Calculated properties

crystal & system & functional & remark & bond length of the newly formed Si–H bond in the product state [Å] \\
\hline
Si(111) capped by a monolayer of H, one on each topmost Si & etch step (*Si)SiCl3 + HCl(g) → *SiH + SiCl4(g) (HCl breaking the last Si-Si back bond; once the site has reacted with 2 HCl), 1.15 nm² cell & r2SCAN+rVV10 & other bonds change too; the product probably lies well above its usual form & 1.51 \\